MoSSe, sheet, +3% biaxial strain in its plane by GFN1-xTB (tight binding) → softest optical mode frequency at q = 0 (negative if unstable) 96.22 1/cm